Computed values

Within rev-vdW-DF2, TiI2* -> TiI* + I* on γ-TiAl(110) with Al termination is found to have a d_TS(Ti-I), breaking bond of 3.81 Å, a modulus of the imaginary harmonic frequency of the transition structure on a rigid slab of 11 cm⁻¹, a net adsorbate charge at the transition state from Bader analysis of -0.51 e and a ΔZPE‡ (forward) of -0.01 eV. Within r2SCAN+rVV10//rev-vdW-DF2, the reaction cyclo[CH(SiCl)CHCHCHCH]* → cyclo[CH(Si)CHCHCHCH]* + Cl* on Si-terminated NbSi2(10-12) (remark: the same calculation in rev-vdW-DF2 missed its lab check; the barrier may be too low, as DFT didn't follow the whole path) is found to have an activation barrier relative to the adsorbed reactant of 0.32 eV. Within r2SCAN+rVV10 on rev-vdW-DF2 geometries, an ordered monolayer of the amine C4H11N (R-NH2 → RNH2*, R = butyl) on bare Ru(0001) (3.97 molecules per nm², 1 per cell) (remark: this kind of calculation missed its lab check; such changes were mostly too negative) is found to have a ΔWF upon coating of -2.76 eV. the breaking of the Si–N bond by aqueous HF plus H3O⁺ in a Si(OSiH3)2(NH2)-NHSiH3 cluster representing silicon oxynitride (reactants plus 3 explicit H2O, preformed etchant complex conc. 1 M, associative mechanism, alt. to lowest path found) was studied in ωB97M-V/SMD//B3LYP-D4 (remark: this method missed its lab check; ωB97M-V's Si-N barriers are far below those from measured etch rates), where its Gibbs free energy barrier at 25 °C (largest rise from the reactants or any preceding minimum) equals 50.4 kJ mol⁻¹. A surface Al atom (bonded to 6 Ru and Al, and to O of the adsorbate; 0.1 Å above the adsorbate-free surface's top heavy atom; one of 2 alike) beside reacted O2 (split into 2 × O (on Al and Ru)) on clean RuAl(110) (coverage = 1.00/nm2) was studied in RPBE ΔSCF on r2SCAN+rVV10 geometries (remark: its lab check passed, but had no case like this; its calibration, in a metal, may not carry over; other products may be lower), where its Al 2p3/2 BE (vs. E_F, one-point calibration to experiment) equals 72.19 eV. Within r2SCAN+rVV10, the reaction Ge-S + HF → Ge-F + H-S of one molecule with one Ge-S bond in GeS2 in non-crystalline form (local environment of one typical 2.23 Å bond before the molecule approaches: 4 S around the attacked Ge, 2 Ge around the departing S, with a 109° bond angle at the latter) (remark: a learned potential made the glass) is found to have a net charge on the attacked Ge by Bader partitioning of 1.39 e and a Bader charge on the leaving S atom of -0.69 e. Within LAK on r2SCAN geometries, an O atom (bonded to 3 Ga; to 3 Ga and 1 Zn without the defect; 3.71 Å from the defect) at an O vacancy holding two H (charge +2; as one H on metal and a hydroxyl; the missing O was bonded to 2 Ga and 1 Zn; nearest metals Ga at 1.8 Å, Zn at 1.9 Å, Ga at 2.4 Å, In at 2.8 Å and Zn at 3.6 Å) in amorphous InGaZnO4 quenched at 270 K/ps (remark: such values missed their lab check; a learned potential made the glass; includes a lasting rearrangement of the glass; the sign means little, as η is near 1) is found to have a ¹⁷O quadrupole coupling C_Q (eQV_zz/h) of -4.06 MHz. The reaction OH* + BuCCH → C6H9* + H2O (BuCCH = 1-hexyne) on amorphous HfO2 surface bearing 6.7 OH groups per nm² (1.19 nm² surface unit cell) was studied in r2SCAN+rVV10 (remark: one patch of a glass that a learned potential made), where its d(Hf–C) of the new bond in the product equals 2.25 Å. Ni2HfSb in P63/mmc, hexagonal (r²SCAN geometry) was studied in r2SCAN + spin-orbit coupling, where its G/A (ballistic) across (0001) equals 0.289 ×10¹⁵ S/m², its G/A (ballistic) across (10-10) equals 0.557 ×10¹⁵ S/m², its G/A (ballistic) across (11-20) equals 0.561 ×10¹⁵ S/m² and its G/A (ballistic) across (10-11) equals 0.523 ×10¹⁵ S/m². Tetrakis(dimethylamido)hafnium adsorbed on a full inhibitor layer of trimethoxy(phenyl)silane (bound by SiPh(OMe)3 + H* → SiC8H11O2* + CH4O; 2.1 per nm²) on amorphous SiO2 with 4.1 OH per nm² (1.45 nm² cell, gas at 10 Pa) was studied in transition-state theory on HSE06-D3(BJ)//r2SCAN+rVV10 (remark: not checked against measurements; one patch of a glass that a learned potential made; the slab has a lower form; with estimated vibrations), where its log10 θ_eq of the intact molecule at 250 °C, neglecting reactions equals -7.4. Within r2SCAN + T-matrix and Boltzmann transport, Si replacing Ga in zinc-blende gallium monophosphide (q = +1, without phonon-carrier scattering) (remark: this method missed its lab check on dopants that give free carriers; the defect's scattering is probably a little low) is found to have a 300 K lattice thermal conductivity at a defect density of 1E17 cm-3 of 104 W/m·K, a k_L (300 K, defect conc. 1e18 cm⁻³) of 103 W/m·K, a lattice thermal conductivity (LTC) with 1 × 10^19 defects/cm^3 at T = 300 K of 98.6 W/m·K, a phononic thermal conductivity at 300 K with 1 × 10²⁰ defects per cubic centimeter of 72.5 W/m·K and a lattice thermal conductivity (LTC) with 1 × 10^21 defects/cm^3 at T = 300 K of 31.5 W/m·K. Within LAK on r2SCAN geometries, a Ga atom (bonded to 4 O; 3.83 Å from the defect) at interstitial H (charge +1; as a hydroxyl; nearest metals Zn at 2.5 Å, Zn at 2.5 Å, In at 2.5 Å, Ga at 2.8 Å and Ga at 2.8 Å) in a-InGaZnO (In:Ga:Zn = 4:2:3) (remark: such values missed their lab check; a learned potential made the glass) is found to have a ⁷¹Ga quadrupole coupling C_Q (eQV_zz/h) of 19.1 MHz. Within HSE06 on r2SCAN+rVV10 geometries, planar-constrained hexagonal h-AlN with 8.33% of the cations replaced by Mg and 8.33% by Zr (fully relaxed, single Al40Mg4Zr4N48 SQS) (remark: this method missed its lab check) is found to have a calculated E_gap (counting any defect levels) of 3.02 eV. Within r2SCAN+rVV10, the (001) surface of antipolar orthorhombic (Pbca) ZrO2 (long axis a, with water at a chemical potential of -1.5 eV from a free molecule's energy at 0 K, lowest termination found) (remark: not checked against measurements) is found to have a water coverage of 3.8 H2O per nm². An O atom (bonded to 3 In and 1 Zn; 2.53 Å from the defect) at interstitial H (charge -1; as a hydroxyl; nearest metals In at 2.2 Å, Zn at 2.4 Å, Zn at 2.5 Å, In at 2.5 Å and In at 2.9 Å) in a-InGaZnO (In:Ga:Zn = 5:1:6) was studied in r²SCAN (remark: such values missed their lab check; a learned potential made the glass; metals trap two of the electrons, and in HSE06 such forms are almost never as stable as charge +1; includes a lasting rearrangement of the glass), where its ¹⁷O quadrupole coupling C_Q (eQV_zz/h) equals 2.59 MHz and its quadrupole asymmetry parameter η equals 0.60. Mo-on-Mo(110) thermal ALD with bis(η5-cyclopentadienyl)dihydridomolybdenum dosed before H2O2 in each cycle (doses: 10 Pa for 2 s then 100 Pa for 10 s, with 5 s purges) was studied in a mean-field microkinetic model on rev-vdW-DF2 (worse than guessing on published processes) (remark: this model missed its lab check; the model has no sink for the precursor's carbon, so any that stays limits growth; saturation is unsure, as dense layers rebuild the surface; self-limited growth, with solid MoO2 favoured), where its net number of Mo atoms deposited per unit area per cycle at 200 °C equals 1.7 atoms/nm² and its net number of Mo atoms deposited per unit area per cycle at 300 °C equals 1.6 atoms/nm². Within rev-vdW-DF2, Si-terminated NiSi2(111) slab with adsorbed cyclo[C(CH2CH3)(SiI3)CHCHCHCH] (remark: this method missed its lab check) is found to have an adsorption energy ΔE_ads (exothermic negative) of -1.09 eV and a reaction energy of formation from gaseous CH4, SiH4, HI and H2 of 3.92 eV. Within LAK, an O vacancy in a stack of orthorhombic Hf0.5Zr0.5O2 between W(001) electrodes (in o-Hf0.5Zr0.5O2, 4.0 Å from the electrode surface plane at interface 2, 1 Hf + 2 Zr site coordination, areal density 7.5×10¹³ cm⁻²) (remark: one site in one model; unstable Bader basins) is found to have a Bader electrons gained by the electrode from the defect of -0.01. Within r2SCAN + T-matrix and Boltzmann transport, Sr replacing Al in α-aluminum(III) oxide in R-3c, rhombohedral (1×10²⁰ cm⁻³ defects in the -1 charge state, Sr displaced from the lattice site on relaxation, without phonon–carrier scattering) (remark: this method missed its lab check on dopants that give free carriers) is found to have an average phonon-defect scattering rate at 2 THz due to the mass difference only of 0.44 ns⁻¹, an average phonon-defect scattering rate at 3 THz due to the mass difference only of 3.2 ns⁻¹, an average phonon-defect scattering rate at 4 THz due to the mass difference only of 19 ns⁻¹, an average phonon-defect scattering rate at 6 THz due to the mass difference only of 210 ns⁻¹, an average phonon-defect scattering rate at 8 THz due to the mass difference only of 86 ns⁻¹ and an average phonon-defect scattering rate at 12 THz due to the mass difference only of 41 ns⁻¹. The complex formed by Be replacing Ga and S replacing O in monoclinic gallium sesquioxide (charge +3, at a 6-fold site of Ga and a 4-fold site of O, C1 but nearly Cs symmetry, local vibrational mode: the highest of 3) was studied in RPBE at r2SCAN's lattice (remark: its lab check passed, but had no case like this; the structure may be metastable in r2SCAN), where its ω_harm equals 892 cm⁻¹. Within HSE, an O atom (bonded to 3 Hf at 2.05 to 2.19 Å; 5.4 Å from the defect's centre; 4.1 Å into the amorphous HfO2 from the interface) at an O vacancy with added 2 F (charge 0; 0.8 Å into the amorphous HfO2 from the interface) in a stack of amorphous HfO2 on amorphous InGaZnO4 (remark: one small model of the interface; includes a wider rearrangement of the stack; atoms move off their sites) is found to have an O IAO charge (ground state) of -0.78 e. Within ωB97X-D3(BJ), an intermediate in the gas-phase exchange of ligands between MoOCl3 and AlH(CH3)2 to give MoH(O)Cl2 and Al(CH3)2Cl (doublet, with both the old and the new bonds) is found to have an Al–Cl separation for the bond created by the reaction of 2.27 Å and a MBO of the Al–Cl bond that forms in the reaction of 0.61. Within harmonic transition-state theory on rev-vdW-DF2, cyclo[CCHCHCHCH]* -> cyclo[CCCHCHCH]* + H* on Al-terminated Al3Ti(110) (remark: this method missed its lab check on barriers) is found to have a 200 °C forward rate constant, log10(k/s⁻¹) of 4.7, a 300 °C forward rate constant, log10(k/s⁻¹) of 6.1, a 400 °C forward rate constant, log10(k/s⁻¹) of 7.1 and a log10 of the backward rate constant in site⁻¹ s⁻¹ at 300 °C and unit coverages of 4.2. a shorted capacitor of polar (Pca21) ZrO2 (111) between Si-ended NiSi2(111) electrodes (6 cation planes thick, fluorite-type NiSi2 strained to fit the film, abrupt single-domain model, polarization counted from cubic fluorite, planes counted from the interface that the polarization points away from) was studied in r2SCAN+rVV10 (remark: not checked against measurements; the electrode is strained by up to 5.6%), where its out-of-plane polar cation–anion displacement in cation layer 1 equals 0.16 Å, its out-of-plane polar cation–anion displacement in cation layer 2 equals 0.20 Å, its out-of-plane polar cation–anion displacement in cation layer 3 equals 0.19 Å, its out-of-plane polar cation–anion displacement in cation layer 4 equals 0.19 Å, its out-of-plane polar cation–anion displacement in cation layer 5 equals 0.19 Å and its out-of-plane polar cation–anion displacement in cation layer 6 equals 0.23 Å.